Calculated properties

rSCAN run on rutile-type calcium bromide finished: electron effective mass m* = 0.73 mₑ